formula; system; theory; remark; result
amorphous InGaZnO4 of low density (4.75 g/cm³); "Ga atom (bonded to 4 O; 2.68 Å from the defect) at interstitial H (charge -1; as H on metal; nearest metals In at 1.8 Å, Ga at 2.7 Å, Zn at 2.8 Å, Ga at 3.1 Å and In at 3.3 Å)"; LAK on r2SCAN geometries; "such values missed their lab check; a learned potential made the glass; usually not the lowest form at this charge"; C_Q(⁷¹Ga) -14.4 MHz
amorphous indium gallium oxide with an atomic In:Ga ratio of 1:1; "Ga atom (with a share of the trapped electrons; neighbours O at 1.88, 1.88 and 1.94 Å; nearest metal Ga at 2.58 Å; 1.59 Å from the defect) at an O vacancy (charge 0; the missing O was bonded to 1 In and 2 Ga; nearest metals Ga at 1.5 Å, Ga at 1.6 Å, In at 2.3 Å, In at 3.5 Å and Ga at 3.6 Å)"; HSE06 on r2SCAN geometries; "such values missed their lab check; a learned potential made the glass; includes a lasting rearrangement of the glass"; "C_Q(⁷¹Ga) 23.4 MHz; asymmetry parameter of the nuclear quadrupole interaction 0.43"
amorphous oxide with a metal composition of In:Ga:Zn = 1:1:2; "Ga atom (bonded to 4 O; 3.39 Å from the defect) at an O vacancy holding two H (charge 0; as two H on metals; the missing O was bonded to 2 In and 2 Zn; nearest metals Zn at 1.8 Å, In at 2.2 Å, In at 2.4 Å, Zn at 3.0 Å and Ga at 3.4 Å)"; HSE06 on r2SCAN geometries; "such values missed their lab check; a learned potential made the glass"; C_Q(⁷¹Ga) -11.7 MHz
amorphous In-Ga-Zn oxide (In:Ga:Zn = 1:3:2); "Ga atom (bonded to 5 O; 3.95 Å from the defect) at interstitial H (charge -1; as a hydroxyl; nearest metals Zn at 2.6 Å, Ga at 2.6 Å, Ga at 2.7 Å, In at 3.3 Å and In at 3.3 Å)"; LAK on r2SCAN geometries; "such values missed their lab check; a learned potential made the glass; metals trap two of the electrons, and in HSE06 such forms are almost never as stable as charge +1"; C_Q(⁷¹Ga) 12.4 MHz
Ga2O3 (amorphous); "Ga atom (bonded to 5 O; 2.33 Å from the defect) at interstitial H (charge -1; as a hydroxyl; nearest metals Ga at 2.3 Å, Ga at 2.5 Å, Ga at 2.6 Å, Ga at 2.9 Å and Ga at 3.2 Å)"; DFT (r2SCAN); "such values missed their lab check; a learned potential made the glass; metals trap two of the electrons, and in HSE06 such forms are almost never as stable as charge +1; includes a lasting rearrangement of the glass"; "C_Q(⁷¹Ga) 14.0 MHz; asymmetry parameter of the nuclear quadrupole interaction 0.86"
amorphous gallium zinc oxide with an atomic Ga:Zn ratio of 2:1; "Ga atom (bonded to 4 O; 2.52 Å from the defect) at interstitial H (charge -1; as a hydroxyl; nearest metals Ga at 2.5 Å, Ga at 2.5 Å, Zn at 2.9 Å, Ga at 3.0 Å and Ga at 3.2 Å)"; LAK on r2SCAN geometries; "such values missed their lab check; a learned potential made the glass; metals trap two of the electrons, and in HSE06 such forms are almost never as stable as charge +1; includes a lasting rearrangement of the glass; the sign means little, as η is near 1"; C_Q(⁷¹Ga) 14.5 MHz
amorphous oxide with a metal composition of In:Ga:Zn = 2:2:1; "Ga atom (bonded to 4 O and 1 H; to 4 O without the defect; 1.69 Å from the defect) at interstitial H (charge -1; as H on metal; nearest metals Zn at 1.7 Å, Ga at 1.7 Å, Ga at 3.1 Å, Ga at 3.4 Å and Zn at 3.5 Å)"; HSE06 on r2SCAN geometries; "such values missed their lab check; a learned potential made the glass; usually not the lowest form at this charge"; C_Q(⁷¹Ga) -11.8 MHz
amorphous oxide with a metal composition of In:Ga:Zn = 1:3:6; "Ga atom (bonded to 4 O; 3.58 Å from the defect) at interstitial H (charge -1; as H on metal; nearest metals Zn at 1.7 Å, Zn at 1.7 Å, Zn at 2.9 Å, Ga at 3.0 Å and Zn at 3.3 Å)"; LAK on r2SCAN geometries; "such values missed their lab check; a learned potential made the glass; usually not the lowest form at this charge; includes a lasting rearrangement of the glass"; C_Q(⁷¹Ga) 21.9 MHz